Computed values

3C-carborundum [F$\bar{4}$3m] by B3PW91 => calculated direct band gap 6.368 eV; vs measured: smallest direct gap = 6.0 eV (3C, 298 K)
tetragonal lutetium orthotantalate [P$\bar{4}$m2], under 6 GPa by DFT-PBE => calculated direct band gap 2.769 eV